First-principles data

TiN(111), with a full layer of F in the places of the next N, surface F atom (bonded to 3 Ti; level with the surface's top heavy atom; one of 12 alike) by r2SCAN+rVV10 (remark: an idealized termination) -> length of the F–Ti bond 2.13 angstrom